DFT results

According to DFT (PBEsol), Li3ClI2 (space group Imm2) has a theoretical smallest direct gap of 4.140 eV.
At the DD-PBE0 level, monoclinic O₂Sn (space group P2₁/c) shows a theoretical smallest direct gap of 2.406 eV. Experimentally, O2Sn (rutile, P42/mnm) has a band gap of 3.5 eV.
According to GW (G0W0@LDA), trigonal S₂SeTeW₂ (space group P3m1) (-2% biaxial strain parallel to (0001)) has a theoretical smallest direct gap of 1.843 eV.
At the hybrid DFT (HSE06) level, monoclinic CdCsP₂Tl (space group C2/m) (fixed CsCdInP₂ cell) shows a theoretical smallest direct gap of 0.751 eV.
According to r2SCAN+D3(BJ), tetragonal BiGaO₃ (space group P4mm) has a theoretical smallest direct gap of 3.165 eV.
At the rVV10 level, trigonal Al₃F₄GaS₄ (space group P3m1) shows a theoretical smallest direct gap of 3.586 eV.
At the B3LYP level, triclinic Au₂F₈Sn (space group P1̄) shows a theoretical smallest direct gap of 3.337 eV.
According to DD-r2SCANH, monoclinic Ag₂AlInS₂Te₂ (space group C2) has a theoretical smallest direct gap of 1.779 eV.
According to HSE06+D3, C6H12Cl2HgN4Te3 (space group P-1) has a theoretical smallest direct gap of 2.765 eV.
According to HSE06+D3(BJ), rhombohedral Bi₂Se₄Zn (space group R3m) has a theoretical smallest direct gap of 1.195 eV.
At the TASK level, rhombohedral Be₂S₅Zn₃ (space group R3m) shows a theoretical smallest direct gap of 4.492 eV.
According to M06-SX, Pb2Mg2SSe3 (space group P4mm) (+3% biaxial strain in the (110) plane, other dimensions held) has a theoretical smallest direct gap of 1.858 eV.